## Cu2O(100) with 5.6 bridging OH per nm² (a model of copper's native oxide), methoxo(methyl)bis(methylcyclopentadienyl)hafnium adsorbed, 1.43 nm² cell, gas at 10 Pa
transition-state theory on r²SCAN+rVV10 results
remark: not checked against measurements
log10(θ) at adsorption-desorption equilibrium for the intact molecule, 250 °C, reactions ignored: -4.7

## bare W(110) slab, benzotriazole adsorbed, at a gas pressure of 10 Pa, in a 1.13 nm² simulation cell
transition-state theory on rev-vdW-DF2//r²SCAN+rVV10 results
remark: this method missed its lab check on desorption
log10(θ) at adsorption-desorption equilibrium for the intact molecule, 250 °C, reactions ignored: 0.0

## bare Ru(0001) slab, tetrakis(ethylmethylamido)hafnium adsorbed on a full inhibitor layer of (dimethylamino)trimethylsilane (bound by SiMe3(NMe2) → SiC5H14N* + ½ H2; 1.9 per nm²), less one molecule per cell,, at a gas pressure of 10 Pa, in a 1.57 nm² simulation cell
transition-state theory on optB88-vdW//r²SCAN+rVV10 results
remark: not checked against measurements; the inhibitors move aside, over an unknown barrier; with estimated vibrations
log10(θ) at adsorption-desorption equilibrium for the intact molecule, 250 °C, reactions ignored: 0.0

## NH₂/NH-terminated amorphous Si₃N₄ (4.3 NH₂/nm², 4.3 NH/nm²), (1-ethyl-1,4-cyclohexadiene)(ethylbenzene)ruthenium adsorbed, at a gas pressure of 10 Pa, in a 1.16 nm² simulation cell
transition-state theory on rev-vdW-DF2//r²SCAN+rVV10 results
remark: not checked against measurements; crowded by its periodic images; one patch of a glass that a learned potential made; the slab has a lower form
log10(θ) at adsorption-desorption equilibrium for the intact molecule, 250 °C, reactions ignored: -6.6

## bare Mo(110), Mo(C6H6)2 adsorbed on a full inhibitor layer of (dimethylamino)trimethylsilane (bound by SiMe3(NMe2) → SiC5H14N* + ½ H2; 2.0 per nm²), less one molecule per cell,, 1.54 nm² cell, gas at 10 Pa
transition-state theory on rev-vdW-DF2//r²SCAN+rVV10 results
remark: not checked against measurements; a structure isn't fully relaxed; with estimated vibrations
log10(θ) at adsorption-desorption equilibrium for the intact molecule, 250 °C, reactions ignored: 0.0

## AlN(0001), with NH2 on three in four of the top Al atoms and NH3 on the rest, MoOF4 adsorbed, 1.00 nm² cell, gas at 10 Pa
transition-state theory on ωB97M-V//r²SCAN+rVV10 results
remark: not checked against measurements; includes a surface proton's move; the polar slab has an unscreened field
log10(θ) at adsorption-desorption equilibrium for the intact molecule, 250 °C, reactions ignored: -5.9

## methylated amorphous SiO2 (a model of SiOCH), with 2.8 Si-CH3 and 1.4 OH per nm², carrying the product of O-H* + Ru(EtCp)(dmpd) → O-Ru(EtCp)* + Hdmpd, H2 adsorbed, 1.45 nm² cell, gas at 10 Pa
transition-state theory on ωB97M-V//r²SCAN+rVV10 results
remark: not checked against measurements; one patch of a glass that a learned potential made; the precursor's own reaction is doubtful; the slab may have a lower form
log10(θ) at adsorption-desorption equilibrium for the intact molecule, 250 °C, reactions ignored: -6.5

## amorphous HfO₂ surface with an OH density of 6.7 nm⁻², dichlorobis(cyclopentadienyl)hafnium adsorbed on a full inhibitor layer of aniline (bound by aniline + OH* → C6H6N* + H2O; 4.2 per nm²), less one molecule per cell,, at a gas pressure of 10 Pa, in a 1.19 nm² simulation cell
transition-state theory on rev-vdW-DF2//r²SCAN+rVV10 results
remark: not checked against measurements; one patch of a glass that a learned potential made; with estimated vibrations
log10(θ) at adsorption-desorption equilibrium for the intact molecule, 250 °C, reactions ignored: -7.3

## pristine TiN(100), bis(ethylbenzene)molybdenum adsorbed, at a gas pressure of 10 Pa, in a 1.16 nm² simulation cell
transition-state theory on rev-vdW-DF2//r²SCAN+rVV10 results
remark: not checked against measurements; a structure isn't fully relaxed
log10(θ) at adsorption-desorption equilibrium for the intact molecule, 250 °C, reactions ignored: -4.9

## amorphous InGaZnO₄ surface with an OH density of 6.9 nm⁻², HfCl4 adsorbed on a full inhibitor layer of butanethiol (bound by BuSH + OH* → C4H9S* + H2O; 5.2 per nm²), at a gas pressure of 10 Pa, in a 1.16 nm² simulation cell
transition-state theory on HSE06-D3(BJ)//r²SCAN+rVV10 results
remark: not checked against measurements; one patch of a glass that a learned potential made; the slab has a lower form; with estimated vibrations
log10(θ) at adsorption-desorption equilibrium for the intact molecule, 250 °C, reactions ignored: -9.3

## bare Si(100) slab with buckled Si–Si dimers in p(2×2) periodicity, SiCl4 adsorbed, at a gas pressure of 10 Pa, in a 1.18 nm² simulation cell
transition-state theory on optB88-vdW//r²SCAN+rVV10 results
remark: not checked against measurements
log10(θ) at adsorption-desorption equilibrium for the intact molecule, 250 °C, reactions ignored: -7.2

## bare Cu(111) slab, (cyclopentadienyl)tris(dimethylamido)hafnium adsorbed on a full inhibitor layer of CF3COOH (bound by CF3COOH → C2O2F3* + ½ H2; 6.1 per nm²), at a gas pressure of 10 Pa, in a 1.48 nm² simulation cell
transition-state theory on r²SCAN+rVV10 results
remark: not checked against measurements; the adsorbed precursor is ionized, so this holds only at about one per cell; with estimated vibrations
log10(θ) at adsorption-desorption equilibrium for the intact molecule, 250 °C, reactions ignored: -6.1

## amorphous Al2O3 with 7.2 OH per nm², Mo(C6H6)2 adsorbed on a full inhibitor layer of bis(dimethylamino)dimethylsilane (bound by SiMe2(NMe2)2 + H* → SiC4H12N* + C2H7N; 1.8 per nm²), less one molecule per cell,, 1.11 nm² cell, gas at 10 Pa
transition-state theory on optB88-vdW//r²SCAN+rVV10 results
remark: not checked against measurements; a structure isn't fully relaxed; one patch of a glass that a learned potential made; the slab has a lower form; with estimated vibrations
log10(θ) at adsorption-desorption equilibrium for the intact molecule, 250 °C, reactions ignored: -1.5

## hydroxylated monoclinic ZrO2(-111), with 4.5 bridging OH per nm², tetrakis(dimethylamido)hafnium adsorbed on a full inhibitor layer of aniline (bound by aniline + OH* → C6H6N* + H2O; 2.3 per nm²), 1.33 nm² cell, gas at 10 Pa
transition-state theory on rev-vdW-DF2//r²SCAN+rVV10 results
remark: not checked against measurements; it binds more strongly between the inhibitors; rates may be too high at low temperature; with estimated vibrations
log10(θ) at adsorption-desorption equilibrium for the intact molecule, 250 °C, reactions ignored: -8.1

## H-terminated Si₀.₅Ge₀.₅(100)-(2×1) (one H per dimer atom), PH3 adsorbed, at a gas pressure of 10 Pa, in a 1.22 nm² simulation cell
transition-state theory on ωB97M-V//r²SCAN+rVV10 results
remark: not checked against measurements; one random arrangement of the alloy
log10(θ) at adsorption-desorption equilibrium for the intact molecule, 250 °C, reactions ignored: -7.8

## unpassivated (010)-oriented NiSi (Pnma axes, with b the smallest lattice constant), tricarbonyl(trimethylenemethane)ruthenium adsorbed on a full inhibitor layer of (dimethylamino)trimethylsilane (bound by SiMe3(NMe2) → SiC5H14N* + ½ H2; 0.9 per nm²), at a gas pressure of 10 Pa, in a 1.13 nm² simulation cell
transition-state theory on optB88-vdW//r²SCAN+rVV10 results
remark: not checked against measurements; the slab has a lower form; with estimated vibrations
log10(θ) at adsorption-desorption equilibrium for the intact molecule, 250 °C, reactions ignored: -7.1